amorphous Al2O3 with 7.2 OH per nm², reaction SiH3Cl → SiH3* + Cl* (with one of the surface's OH pulled off it and onto the Si in the product's settled form, so that the unit has no bond to the surface), 1.11 nm² cell, gas at 10 Pa | transition-state theory on optB88-vdW//r²SCAN+rVV10 (remark: r2SCAN+rVV10 missed its lab check on sticking probabilities; a lower path may exist; includes a surface proton's move; one patch of a glass that a learned potential made; the slab has a lower form; with estimated vibrations) | log10 of the rate constant from the adsorbed state in s⁻¹ at 250 °C 0.5
a-HfO2 with a surface OH coverage of 6.7 per nm², reaction O-[C6H15Si]* + Hf(NMe2)4 → O-Hf(NMe2)3* + [C6H15Si]NMe2 (Hf(NMe2)4 = tetrakis(dimethylamido)hafnium) at a full inhibitor layer of butyl(dimethylamino)dimethylsilane (bound by SiMe2(nBu)(NMe2) + H* → SiC6H15* + C2H7N; 2.5 per nm²), 10 Pa gas pressure, 1.19 nm² cell | transition-state theory on ωB97M-V//r²SCAN+rVV10 (remark: not checked against measurements; from a constrained structure, not a true saddle; one patch of a glass that a learned potential made; with estimated vibrations) | log10 of the rate constant from the adsorbed state in s⁻¹ at 250 °C -32.0
clean TiN(100), reaction [C2F3O2]* + Mo(CO)6 → [C2F3O2]Mo(CO)5* + CO at a full inhibitor layer of CF3COOH (bound by CF3COOH → C2O2F3* + ½ H2; 5.6 per nm²), less one molecule per cell,, 10 Pa gas pressure, 1.78 nm² cell | transition-state theory on rev-vdW-DF2//r²SCAN+rVV10 (remark: not checked against measurements; from a constrained structure, not a true saddle; with estimated vibrations) | log10 of the rate constant from the adsorbed state in s⁻¹ at 250 °C -39.1
dried a-SiO2 substrate with strained Si exposed at the surface and free OH at 1.4 groups/nm², reaction O-H* + Hf(MeCp)2Me(OMe) → O-Hf(MeCp)2Me* + MeOH (Hf(MeCp)2Me(OMe) = methoxo(methyl)bis(methylcyclopentadienyl)hafnium), 10 Pa gas pressure, 1.45 nm² cell | transition-state theory on ωB97M-V//r²SCAN+rVV10 (remark: r2SCAN+rVV10 missed its lab check on sticking probabilities; one patch of a glass that a learned potential made; the slab has a lower form; with estimated vibrations) | log10 of the rate constant from the adsorbed state in s⁻¹ at 250 °C -2.7
NH2- and H-passivated Si(100)-(2×1) with one of each on every dimer and the NH2 groups lined up on a single side of the row, reaction Si-H* + MoOCl4 → Si-(MoOCl4·H)*, 10 Pa gas pressure, 1.18 nm² cell | transition-state theory on optB88-vdW//r²SCAN+rVV10 (remark: r2SCAN+rVV10 missed its lab check on sticking probabilities; an electron probably moves on adsorption; with estimated vibrations) | log10 of the rate constant from the adsorbed state in s⁻¹ at 250 °C 2.5
amorphous Ta2O5 surface of 4.7 OH/nm² carrying the O-MoOF3* product of the MoOF4 step O-H* + MoOF4 → O-MoOF3* + HF, reaction MoOF3* + H2 → MoHF3(OH)*, 10 Pa gas pressure, 1.27 nm² cell | transition-state theory on rev-vdW-DF2//r²SCAN+rVV10 (remark: not checked against measurements; one patch of a glass that a learned potential made; the precursor's own reaction is doubtful; the slab has a lower form; with estimated vibrations) | log10 of the rate constant from the adsorbed state in s⁻¹ at 250 °C -10.4
amorphous MoO3 with 4.1 OH per nm² (a model of molybdenum's native oxide), reaction [C2H3O2]* + Ru(tmm)(CO)3 → [C2H3O2]Ru(tmm)(CO)2* + CO (Ru(tmm)(CO)3 = tricarbonyl(trimethylenemethane)ruthenium) at a full inhibitor layer of acetic acid (bound by AcOH + OH* → C2H3O2* + H2O; 4.1 per nm²), 1.46 nm² cell, gas at 10 Pa | transition-state theory on HSE06-D3(BJ)//r²SCAN+rVV10 (remark: not checked against measurements; a structure isn't fully relaxed; from a constrained structure, not a true saddle; one patch of a glass that a learned potential made; the reference layer relaxed to a lower form; with estimated vibrations) | log10 of the rate constant from the adsorbed state in s⁻¹ at 250 °C -6.6
(0001) facet of hexagonal La2O3 bearing 10.0 hydroxyl (OH) groups per square nanometer, reaction O-H* + Ru(dmbd)(CO)3 → O-Ru(CO)3(dmbd·H)* (Ru(dmbd)(CO)3 = tricarbonyl(2,3-dimethylbutadiene)ruthenium), 10 Pa gas pressure, 1.20 nm² cell | transition-state theory on rev-vdW-DF2//r²SCAN+rVV10 (remark: this method missed its lab check on sticking probabilities; a lower path may exist; other bonds change too; the slab has a lower form; the surface has many forms, and lower ones may exist; with estimated vibrations) | log10 of the rate constant from the adsorbed state in s⁻¹ at 250 °C -4.5
amorphous TiO2 with 4.1 OH per nm², carrying the product of O-H* + Ru(cymene)(chd) → O-Ru(cymene)(chd·H)*, reaction Ru(cymene)(chd·H)* + H2 → RuH(cymene)(chd·H)* + H* (with that H on an atom that held the fragment, and then RuC16H24 leaves to the gas), 1.46 nm² cell, gas at 10 Pa | transition-state theory on optB88-vdW//r²SCAN+rVV10 (remark: not checked against measurements; a lower path may exist; one patch of a glass that a learned potential made) | log10 of the rate constant from the adsorbed state in s⁻¹ at 250 °C 0.1
bare Cu(111) slab, reaction Hf(NMe2)4 → C8H23HfN4* + H* (by C-H scission; Hf(NMe2)4 = tetrakis(dimethylamido)hafnium) at a full inhibitor layer of butanoic acid (bound by nPrCOOH → C4H7O2* + ½ H2; 6.1 per nm²), 10 Pa gas pressure, 1.48 nm² cell | transition-state theory on rev-vdW-DF2//r²SCAN+rVV10 (remark: not checked against measurements; a surface atom is drawn up, over an unknown barrier; from a constrained structure, not a true saddle; with estimated vibrations) | log10 of the rate constant from the adsorbed state in s⁻¹ at 250 °C -26.1
bare W(110) slab, reaction MoCl5 → MoCl4* + Cl* at a full inhibitor layer of 1-octanethiol (bound by OctSH → C8H17S* + ½ H2; 6.1 per nm²), 10 Pa gas pressure, 1.48 nm² cell | transition-state theory on optB88-vdW//r²SCAN+rVV10 (remark: not checked against measurements; from a constrained structure, not a true saddle; the adsorbed precursor is ionized, so this holds only at about one per cell; the top may be a constrained point on the way into the layer; with estimated vibrations) | log10 of the rate constant from the adsorbed state in s⁻¹ at 400 °C -27.7
bare Ru(0001) slab, reaction Ta(NtBu)(NMe2)3 → Ta(NtBu)(NMe2)2* + NMe2* (Ta(NtBu)(NMe2)3 = (tert-butylimido)tris(dimethylamido)tantalum) at a full inhibitor layer of butanethiol (bound by BuSH → C4H9S* + ½ H2; 5.7 per nm²), 10 Pa gas pressure, 1.57 nm² cell | transition-state theory on rev-vdW-DF2//r²SCAN+rVV10 (remark: not checked against measurements; a surface atom is drawn up, over an unknown barrier; from a constrained structure, not a true saddle; with estimated vibrations) | log10 of the rate constant from the adsorbed state in s⁻¹ at 250 °C -62.4
bare Pt(111), reaction Hf(NMe2)4 → Hf(NMe2)3* + NMe2* (Hf(NMe2)4 = tetrakis(dimethylamido)hafnium) at a full inhibitor layer of pyridine (bound by pyridine → C5H4N* + ½ H2; 4.2 per nm²), 1.67 nm² cell, gas at 10 Pa | transition-state theory on optB88-vdW//r²SCAN+rVV10 (remark: not checked against measurements; from a constrained structure, not a true saddle; with estimated vibrations) | log10 of the rate constant from the adsorbed state in s⁻¹ at 250 °C -25.3
clean TiC(100), reaction [C4H9S]* + Ru(tmm)(CO)3 → [C4H9S]Ru(tmm)(CO)2* + CO (Ru(tmm)(CO)3 = tricarbonyl(trimethylenemethane)ruthenium) at a full inhibitor layer of butanethiol (bound by BuSH → C4H9S* + H*; 2.5 per nm²), 10 Pa gas pressure, 1.21 nm² cell | transition-state theory on optB88-vdW//r²SCAN+rVV10 (remark: not checked against measurements; a spectator ligand has slipped on or left its metal; from a constrained structure, not a true saddle; with estimated vibrations) | log10 of the rate constant from the adsorbed state in s⁻¹ at 250 °C -5.9
bare Mo(110) slab, reaction [C4H7O]* + MoF6 → F* + [C4H7O]MoF5* at a full inhibitor layer of butanal (bound by butanal → C4H7O* + ½ H2; 5.9 per nm²), 10 Pa gas pressure, 1.54 nm² cell | transition-state theory on rev-vdW-DF2//r²SCAN+rVV10 (remark: not checked against measurements; each molecule is taken to wait as the bound ion; from a constrained structure, not a true saddle; other bonds change too; the adsorbed precursor is ionized, so this holds only at about one per cell; the top may be a constrained point on the way into the layer; with estimated vibrations) | log10 of the rate constant from the adsorbed state in s⁻¹ at 400 °C -1.2